First-principles data

* clean RuAl(110), surface Ru atom (bonded to 6 Al and 4 Ru, and to N of the adsorbate; 0.2 Å above the adsorbate-free surface's top heavy atom) beside reacted SiMe3(NHSiMe3) (split into C5H16NSi2 (on Ru) and CH3 (on Ru)), surface coverage 1.00 nm⁻²: RPBE ΔSCF on r²SCAN+rVV10 geometries (remark: its lab check passed, but had no case like this; its calibration, in a metal, may not carry over; other products may be lower) Ru 3d5/2 core-level binding energy relative to EF (calibrated against one experimental peak) 278.93 eV
* adsorbate-free Ru(0001), surface Ru atom (bonded to 9 Ru, and to Br of the adsorbate; level with the adsorbate-free surface's top heavy atom; one of 4 alike) beside intact adsorbed HfBr4, surface coverage 0.99 nm⁻²: r²SCAN ΔSCF on r²SCAN+rVV10 geometries (remark: its lab check passed, but had no case like this) Ru 3d5/2 core-level binding energy relative to EF (calibrated against one experimental peak) 279.61 eV, Ru 3d5/2 relative binding energy (substrate line set to zero) -0.39 eV, Ru 3d5/2 core-level shift excluding final-state screening, relative to the same line of the substrate -0.32 eV, core-hole screening contribution to the Ru 3d5/2 BE shift relative to the substrate signal -0.07 eV